Task: estimate the ωB97M-V/SMD//B3LYP-D4 result for the aqueous cleavage of the Si-O bond of SiF-O at a corner of the prism Si6O9, on the edge between its two triangles, whose other corners bear H (a cluster model of SiO2) by HF with H3O⁺ (3 further explicit waters, etchant at 1 mol/L, its parts already together, associative path) (remark: this method missed its lab check).
Answer: activation free energy at 25 °C (largest rise from the reactants or any earlier minimum) 63.3 kJ mol⁻¹ and log10 of the reaction rate per bond in 1/s from the Eyring equation at 25 °C with the preassociated etchant complex at 1 M 1.7

Task: estimate the HSE06 on r2SCAN geometries result for an In atom (bonded to 6 O; to 5 O without the defect; 2.82 Å from the defect) at interstitial H (charge +1; as a hydroxyl; nearest metals In at 2.7 Å, Zn at 2.7 Å, In at 2.8 Å, In at 2.9 Å and In at 3.2 Å) in amorphous indium zinc oxide with an atomic In:Zn ratio of 5:1 (remark: such values missed their lab check, which had only other elements; a learned potential made the glass; includes a lasting rearrangement of the glass).
Answer: ¹¹⁵In quadrupolar coupling constant C_Q 356 MHz

Task: estimate the optB88-vdW//rev-vdW-DF2 result for CH₃CH₂I on Cp-precovered Ir(111) (1.9 Cp/nm²) (simulation cell of 1.61 nm² in the surface plane) (remark: the same calculation in rev-vdW-DF2 missed its lab check on clean surfaces; the layer has a lower arrangement that the search missed; the clean surface's cell may differ in width).
Answer: change in adsorption energy relative to the clean surface (positive = weaker binding) 0.14 eV

Task: estimate the DFT (r2SCAN) result for α-Ga2O3 (R-3c) with Nb on 1.56% of the Ga sites (6.5×10²⁰ cm⁻³) (periodic array of neutral dopants, at the undoped r2SCAN lattice, no spin-orbit coupling) (remark: the same calculation in HSE06 missed its lab check; dopant states pin the Fermi level, so the carrier count is an estimate).
Answer: Fermi level with the valence band maximum set to zero 3.949 eV

Task: estimate the ωB97M-V/SMD//B3LYP-D4 result for the first intermediate in the aqueous acid hydrolysis of the Si-N bond of SiF₃-N(SiH₃)₂ (a cluster model of silicon nitride) with H₃O⁺ (2 further explicit waters, etchant at 1 mol/L, associative path; at this point: adduct).
Answer: Wiberg index of the scissile Si–N bond to the leaving group 0.77, central Si atomic charge (IAO) 1.99 e, net atomic charge of the leaving N from IAO population analysis -1.35 e and Wiberg index of the Si–O bond just formed 0.36

Task: estimate the DFT (PBEsol) result for the band of the Al-O stretch of O bonded to three Al and Hf (mixed with the Al-O stretch of OH bonded to Al; one mode per cell) at the reacting site after the step O-H* + HfCl4 → O-HfCl3* + HCl on hydroxyl-covered α-Al₂O₃(11̄02) with terminal OH at 4.1/nm² and bridge-bonded OH at 4.1/nm² (lateral cell size 1.2 nm²) (remark: such values missed their lab check in r2SCAN+rVV10; the product may have lower forms; less sure, as it couples to atoms that were held).
Answer: band position (harmonic approximation) 631 cm^-1

Q: What does transition-state theory on ωB97M-V//r2SCAN+rVV10 give for the reaction Ga(CH3)3(g) + H* → Ga(CH3)2* + CH4(g) (exchange with a surface group; the two bonds swap partners) at a surface Si atom on H/Si(111) (1.15 nm² slab cell) (remark: not checked against measurements)?
A: The base-10 logarithm of the per-site rate (s⁻¹, per free site) of barrier crossing from the gas at 1 Torr and 400 °C is -8.3, the base-10 logarithm of the per-site rate (s⁻¹, per free site) of barrier crossing from the gas at 1 Torr and 600 °C is -6.3, the base-10 logarithm of the per-site rate (s⁻¹, per free site) of barrier crossing from the gas at 1 Torr and 800 °C is -5.1, the base-10 logarithm of the per-site rate (s⁻¹, per free site) of barrier crossing from the gas at 1 Torr and 1000 °C is -4.2, the base-10 logarithm of the rate constant (s⁻¹) at 400 °C, with the adsorbed state as the initial state is 0.9 and the base-10 logarithm of the rate constant (s⁻¹) at 600 °C, with the adsorbed state as the initial state is 3.4.

Task: estimate the ωB97M-V/C-PCM//B3LYP-D4 result for the cleavage of the Ge–Ge bond in GeH₂(GeH₃)-GeH₃ (Ge cluster model) by HF in aqueous solution (direct mechanism with no adduct intermediate, 4 additional explicit waters, etchant concentration 1 mol/L) (remark: this method missed its lab check; a structure keeps a stray imaginary mode).
Answer: Gibbs free energy of the transition state (Ge–F formation, Ge–Ge cleavage and 4 H transfers) relative to the separated reactants at 25 °C 162.6 kJ mol⁻¹

Q: What does DFT (r2SCAN) give for BN in the cubic F-43m structure with 6.25% of the B atoms replaced by Be (5.3×10²¹ cm⁻³) (neutral dopants arranged periodically, fixed undoped r2SCAN cell, without spin-orbit interaction) (remark: the same calculation in HSE06 missed its lab check)?
A: The calculated hole-induced band gap change in the pristine host (jellium model, equal carrier density) is 0.106 eV, the hole optical mass in the jellium-doped pure host at equal carrier density is 0.765 m_0 and the unscreened Drude plasma frequency of the pure host with equivalent jellium-compensated hole doping is 3.10 eV.

Task: estimate the r2SCAN molecular dynamics result for the recoil ejection of SiF from the surface of initially bare β-Si3N4(10-10), then modified (added HF: 0.8 per nm²) (kick along the outward normal to the group SiF as a whole, which has 3 Si-N bonds to the surface and whose Si lies 1.58 Å below the highest atom, 1.32 nm² cell at 0 K, one trajectory after a recoil of 15.37 eV).
Answer: height gain of the SiF after 6.87 fs 0.53 Å, height gain of the SiF after 14.23 fs 1.01 Å, height gain of the SiF after 24.31 fs 1.51 Å, height gain of the SiF after 37.81 fs 2.03 Å, height gain of the SiF after 52.81 fs 2.51 Å and height gain of the SiF after 72.31 fs 3.00 Å

Task: estimate the hybrid DFT (HSE06) result for Al_Ga with added F near the a-HfO₂/a-InGaZnO₄ interface (distance from interface 1 into the amorphous InGaZnO₄: 1.0 Å) (remark: one site in one model; the passivant doesn't stay bonded at the defect; includes a wider rearrangement of the stack; not checked against measurements).
Answer: E_bind of F (isolated-atom reference, positive = stable against loss of the atom), same charge 0 with and without the atom 2.04 eV, E_b(F) at E_F = E_V of a-InGaZnO₄ (vs. free F atom, E_b > 0 means bound) 4.46 eV and E_bind of F (isolated-atom reference, positive = stable against loss of the atom), E_F at mid-gap of amorphous InGaZnO₄ 3.14 eV

Q: What does DFT (PBEsol) give for antipolar orthorhombic (Pbca) ZrO2 with S on 1.56% of the anion sites (no applied stress or strain, modeled with a Zr₃₂O₆₃S cell) (remark: not checked against measurements)?
A: The energy referenced to the polar Pca21 structure is -13.4 meV per formula unit.